Simulation summary

With revPBE+D3, we obtain for CsOH [No. 36] a unit-cell edge length a of 4.457 Å, a b lattice parameter of 11.755 Å and a cell parameter along the c axis of 4.510 Å.

With HSEsol, we obtain for Bi3O4Cl [No. 15] a calculated minimum direct energy gap of 3.58 eV.

With LDA, we obtain for Cr2SiO4 [Fddd] (remark: it relaxed far from the starting structure) a calculated minimum direct energy gap of 1.33 eV.

Calculations on Rb2CuCl4 [Cmce] with HSE06+D3 yield a local spin moment on Cu of 0.66 μB.